formula, space group, theory, remark, "energy of mixing ΔE_mix (reference states: In3Se and Y3Se, both in space group R-3m) [meV per atom]"
In5Se3Y4, C2/m, SevenNet-l3i5 (machine-learned potential), doubtful: the cell and its end members may not have kept one structure, -433.7